Computed values

crystal  space group  system  method  solution energy of Al on the Nb site [eV]  E_sol(Al_Nb) at the solubility limit [eV]  Al_Nb defect relaxation volume ΔV_rel [Å3]  binding energy E_bind of the Al–vacancy pair (Al on the Nb sublattice) [eV]
beta-Nb₂N  P3̄1m, no. 162  dilute Al impurity  r2SCAN  0.83  1.70  -2.4  0.65